Computed values

(100) Pb4SnSSe4 surface [I4/m, No. 87], 19.1 Å thick film
functional: LDA
electron affinity: 4.12 eV

Sc4Pt2Zn [R-3m, No. 166], Zr_Sc center (11-fold site), substitution level 1/16
functional: AM05
density of states within about 0.4 eV of the Fermi level: 0.777 states/eV per atom

(010) Na2TiNi2S4 surface [C2/m, No. 12], 3.5 Å thick film
functional: HSE06
theoretical smallest direct gap: 1.601 eV

A15 Mo3Al, Nb_Al center, 25% Nb substitution
functional: MS-PBEl
remark: doubtful: differences from other cells or methods may come from unequal k-meshes, smearings or other settings
density of states within about 0.4 eV of the Fermi level: 0.531 states/eV per atom

RuRh4 [R-3m, No. 166]
functional: r2SCAN+SOC
density of states within about 0.2 eV of the Fermi level: 1.151 states/eV per atom

Y6Rh5Ga [Immm], (001) surface, 7.2 Å film
functional: N12
remark: doubtful: it includes the strain energy of another functional's geometry
surface energy: 1.42 J/m²

NaAg2BiBr6 [R3, No. 146], neutral H_i center, 30-site supercell, all Δμ = 0 relative to the elemental phases
functional: HSE06
remark: doubtful: it includes the strain energy of another functional's geometry
formation energy: 2.51 eV

quaternary Heusler TiFeCoSn
functional: OFR2
remark: doubtful: it includes the strain energy of another functional's geometry
formation energy: -0.31 eV per atom

In2Al3Sb5 [I-4m2], (100) surface, 8.9 Å film
functional: LDA
ionization potential: 4.91 eV

In3AlN3As [P3m1, No. 156], neutral As_In center (site 2 of 3), 32-site supercell, all Δμ = 0 relative to the elemental phases
functional: SevenNet-0 (machine-learned potential)
formation energy: 1.53 eV

Sb4Se3Te3 [Immm], (010) surface, 6.0 Å film
functional: GGA-PBEsol
surface energy: 0.22 J/m²

LiYB4H16 [P-42m, No. 111], neutral F_i center, 44 atoms per supercell
functional: r²SCAN
net spin moment of the cell: 1 μB
largest spin moment on one atom: 0.028 μB

Sc8InS4 [I4/m, No. 87], neutral V_S center, 26 atoms per supercell
functional: GGA-PBEsol
density of states within about 0.4 eV of the Fermi level: 0.785 states/eV per atom

(100) SrCuGaSi2 surface [I-4m2, No. 119], 4.3 Å thick film
functional: HSE06
remark: doubtful
work function: 3.51 eV

(100) VMo4 surface [C2/m, No. 12], 6.3 Å thick film
functional: HISS
theoretical band gap: 0.00 eV

Ir3RhAl6 [P3m1, No. 156]
functional: BLYP
density of states within about 0.4 eV of the Fermi level: 0.468 states/eV per atom

ScIn2AlN4 [R3m], (11-20) surface, 6.3 Å film
functional: r²SCAN
ionization potential: 4.63 eV

(11-20) CaTiSb2 surface [R3m, No. 160], 4.0 Å thick film
functional: HSE06
theoretical smallest direct gap: 1.154 eV

(100) Li2BaAs2 surface [I4/mmm, No. 139], 6.7 Å thick film
functional: HSE06
theoretical band gap: 0.57 eV

Rb2AuBi [Cmcm, No. 63]
functional: r2SCAN+D3(BJ)-ATM
remark: doubtful
mean electronic relative permittivity: 7.354
long-wavelength refractive index (mean over directions): 2.712

Np2Ni2In [P4/mbm, No. 127], Ga_In center, substitution level 1/6
functional: GGA-PBEsol
remark: not the ground state
lattice constant a: 6.915 Å
lattice constant c: 3.788 Å
mean distance from the doped site to its 4 nearest neighbours: 2.681 Å
change in volume per atom: -1.456 %

Ag8Sb [I4/mmm, No. 139]
functional: GGA-PBEsol
bulk modulus: 110 GPa

In2Po5, 2D slab
functional: HSE06
ionization potential: 4.95 eV

(100) TiAg4 surface [I4/m, No. 87], 16.1 Å thick film
functional: HSE06
remark: doubtful: it includes the strain energy of another functional's geometry
surface energy: 1.54 J/m²